Relaxed structures from a DFT study of a vacancy of C next to a vacancy of C in C (Fd-3m)

They can include metastable forms, forms that only their symmetry keeps from distorting, and reference structures, such as a clean host or a free molecule. Many lattices were held, and may come from another functional. Learned potentials proposed many of the starting structures, and made any amorphous part.

A supercell with the defect (214 C atoms, charge -1, net moment 3 μB), relaxed in HSE06:
214
Lattice="0 0 10.6793 0 -10.6793 0 10.6793 0 0" pbc="T T T"
C 0.444 -10.234 0.445
C 4.005 -10.234 0.449
C 7.567 -10.233 0.443
C 2.228 -8.457 0.448
C 5.785 -8.454 0.444
C 9.344 -8.454 0.444
C 0.445 -6.674 0.444
C 4.006 -6.671 0.44
C 7.564 -6.675 0.444
C 2.225 -4.892 0.443
C 5.785 -4.894 0.445
C 9.344 -4.894 0.445
C 0.445 -3.113 0.446
C 4.004 -3.117 0.443
C 7.564 -3.114 0.446
C 2.226 -1.334 0.447
C 5.783 -1.332 0.448
C 9.344 -1.334 0.447
C 3.119 -9.345 1.341
C 6.68 -9.347 1.329
C 10.235 -9.344 1.334
C 1.337 -7.563 1.333
C 4.892 -7.558 1.329
C 8.454 -7.565 1.335
C 3.115 -5.779 1.329
C 6.674 -5.784 1.334
C 10.235 -5.784 1.334
C 1.335 -4.003 1.335
C 4.895 -4.004 1.335
C 8.454 -4.004 1.335
C 3.118 -2.229 1.33
C 6.673 -2.223 1.337
C 10.235 -2.223 1.337
C 1.334 -0.44 1.334
C 4.893 -0.443 1.34
C 8.455 -0.444 1.337
C 2.244 -10.237 2.24
C 5.776 -10.227 2.23
C 9.347 -10.233 2.227
C 0.447 -8.454 2.223
C 4.01 -8.462 2.231
C 7.564 -8.455 2.225
C 2.228 -6.664 2.214
C 5.784 -6.674 2.224
C 9.344 -6.674 2.224
C 0.445 -4.892 2.224
C 4.005 -4.893 2.224
C 7.564 -4.894 2.224
C 2.226 -3.112 2.226
C 5.783 -3.111 2.227
C 9.344 -3.113 2.225
C 0.448 -1.332 2.228
C 3.999 -1.326 2.233
C 7.561 -1.331 2.228
C 1.359 -9.344 3.128
C 4.942 -9.296 3.056
C 8.454 -9.345 3.116
C 3.116 -7.563 3.112
C 6.676 -7.561 3.117
C 10.236 -7.564 3.114
C 1.335 -5.781 3.112
C 4.894 -5.785 3.115
C 8.455 -5.783 3.114
C 3.116 -4.002 3.115
C 6.674 -4.004 3.114
C 10.233 -4.004 3.115
C 1.334 -2.225 3.12
C 4.893 -2.219 3.117
C 8.455 -2.223 3.115
C 3.082 -0.488 3.071
C 6.667 -0.442 3.118
C 10.242 -0.441 3.119
C 2.177 -8.368 3.94
C 0.461 -10.228 4.011
C 7.559 -10.234 4.004
C 5.769 -8.468 3.997
C 9.346 -8.455 4.005
C 0.439 -6.665 4.003
C 4.001 -6.676 4.001
C 7.566 -6.674 4.003
C 2.225 -4.892 4.004
C 5.784 -4.894 4.004
C 9.344 -4.893 4.004
C 0.444 -3.115 4.005
C 4.005 -3.11 4.005
C 7.567 -3.117 4.006
C 2.244 -1.32 4.002
C 5.776 -1.329 4.012
C 9.347 -1.332 4.006
C 6.663 -9.349 4.89
C 10.241 -9.344 4.895
C 1.344 -7.564 4.889
C 4.87 -7.587 4.885
C 8.454 -7.566 4.893
C 3.115 -5.786 4.893
C 6.672 -5.787 4.892
C 10.232 -5.782 4.893
C 1.336 -4.003 4.894
C 4.894 -4.004 4.894
C 8.455 -4.006 4.894
C 3.119 -2.218 4.893
C 6.68 -2.231 4.892
C 10.235 -2.225 4.894
C 4.942 -0.503 4.943
C 1.359 -0.432 4.895
C 8.454 -0.444 4.894
C 5.769 -10.242 5.77
C 9.346 -10.234 5.783
C 0.455 -8.458 5.78
C 7.559 -8.459 5.78
C 4.024 -8.414 5.825
C 2.225 -6.674 5.782
C 5.78 -6.678 5.782
C 9.345 -6.677 5.783
C 0.445 -4.894 5.784
C 4.004 -4.895 5.783
C 7.564 -4.897 5.784
C 2.228 -3.112 5.782
C 5.785 -3.116 5.785
C 9.344 -3.115 5.785
C 0.447 -1.337 5.785
C 4.01 -1.329 5.777
C 7.564 -1.334 5.784
C 2.176 -10.298 5.871
C 4.87 -9.354 6.652
C 1.344 -9.35 6.675
C 8.454 -9.345 6.673
C 3.111 -7.574 6.665
C 6.669 -7.569 6.67
C 10.239 -7.568 6.671
C 1.336 -5.786 6.673
C 4.893 -5.787 6.672
C 8.454 -5.787 6.673
C 3.115 -4.005 6.674
C 6.674 -4.006 6.674
C 10.234 -4.005 6.674
C 1.337 -2.226 6.675
C 4.892 -2.231 6.68
C 8.454 -2.225 6.674
C 3.116 -0.447 6.676
C 6.676 -0.442 6.678
C 10.236 -0.445 6.675
C 0.439 -10.235 7.574
C 4.001 -10.237 7.563
C 7.566 -10.236 7.565
C 2.225 -8.457 7.565
C 5.78 -8.457 7.561
C 9.345 -8.456 7.562
C 0.446 -6.676 7.563
C 4.004 -6.672 7.567
C 7.563 -6.677 7.562
C 2.225 -4.895 7.563
C 5.785 -4.896 7.564
C 9.344 -4.896 7.564
C 0.445 -3.116 7.565
C 4.006 -3.119 7.568
C 7.564 -3.115 7.564
C 2.227 -1.346 7.574
C 5.784 -1.335 7.565
C 9.344 -1.335 7.565
C 3.115 -9.346 8.453
C 6.672 -9.347 8.452
C 10.232 -9.345 8.457
C 1.336 -7.566 8.453
C 4.893 -7.567 8.451
C 8.454 -7.566 8.452
C 3.114 -5.785 8.454
C 6.674 -5.787 8.452
C 10.234 -5.786 8.453
C 1.335 -4.006 8.454
C 4.895 -4.008 8.455
C 8.454 -4.005 8.454
C 3.115 -2.23 8.46
C 6.674 -2.225 8.455
C 10.235 -2.225 8.454
C 1.335 -0.447 8.458
C 4.894 -0.445 8.454
C 8.455 -0.445 8.456
C 2.225 -10.235 9.346
C 5.784 -10.235 9.344
C 9.344 -10.235 9.346
C 0.445 -8.455 9.345
C 4.004 -8.456 9.344
C 7.564 -8.455 9.342
C 2.225 -6.675 9.344
C 5.785 -6.675 9.343
C 9.344 -6.675 9.343
C 0.445 -4.895 9.344
C 4.005 -4.895 9.344
C 7.564 -4.895 9.344
C 2.225 -3.117 9.347
C 5.785 -3.115 9.345
C 9.344 -3.115 9.345
C 0.445 -1.336 9.347
C 4.005 -1.335 9.346
C 7.564 -1.335 9.345
C 1.336 -9.345 10.235
C 4.894 -9.345 10.235
C 8.455 -9.345 10.232
C 3.115 -7.565 10.234
C 6.674 -7.565 10.232
C 10.234 -7.565 10.234
C 1.335 -5.785 10.233
C 4.895 -5.784 10.231
C 8.454 -5.785 10.233
C 3.115 -4.006 10.233
C 6.674 -4.005 10.234
C 10.235 -4.004 10.234
C 1.335 -2.225 10.236
C 4.895 -2.225 10.235
C 8.454 -2.225 10.235
C 3.116 -0.445 10.236
C 6.674 -0.445 10.235
C 10.233 -0.445 10.235
